With HSE06-D3(BJ)//r2SCAN+rVV10 with a CCSD(T) cluster correction, we obtain for the reaction O-SiHMe(OEt)* + H2O → O-SiHMe(OH)* + EtOH (co-reactant's ligand exchange; following O-H* + SiHMe(OEt)2 → O-SiHMe(OEt)* + EtOH; the grafted Si is bonded to one O of the surface) on α-cristobalite SiO<sub>2</sub>(101) surface with 4.9 single silanol groups/nm² (1.63 nm² cell) (remark: r2SCAN+rVV10 missed its lab check on barriers; a higher saddle may lie on the way) a ΔE‡ relative to the adsorbed reactants of 1.42 eV, a relative energy of the TS (separated reactants = 0) of 0.67 eV and a transition-state energy relative to the adsorbed products of 1.40 eV.